Computed values

Within PET-MAD-S 1.6 (machine-learned potential), BeAu2F4 [I-42m, No. 121] (remark: without LO-TO splitting) is found to have a top zone-centre optical mode of 789 1/cm.
Within r²SCAN, BaY2N2 [I4/mmm, No. 139] (lattice fixed to that of BaY2O2) is found to have a calculated energy band gap of 0.0 eV.
Within MACE-MPA-0 (machine-learned potential), Mn2Ga5 [P4/mbm] (+1.2% biaxial strain in the (110) plane) is found to have a total energy per atom referenced to zero strain of 2.415 meV/atom and an average of the two in-plane principal stresses (tension taken as positive) of 2.078 GPa.
Within GFN1-xTB (tight binding), Sn3Si5 [Pmm2] is found to have a θ_D from the mean sound velocity of 287.9 K.